At the r2SCAN level, Mn3Pt12Zn (P4/mmm, tetragonal) shows a net magnetization of 0.85 μ_B/atom.
At the r2SCAN+U level, Rb2NiPt2O6 (C2/m, monoclinic) shows a net magnetization of 0.18 μ_B/atom.